EAM (force field) predicts that tetragonal Ti2CuPd5 intermetallic (space group #139) (remark: doubtful: the cell and its end members may not have kept one structure) has a mixing enthalpy with respect to Pm-3m TiPd3 and Pm-3m TiCu3 of -3.281 meV per atom.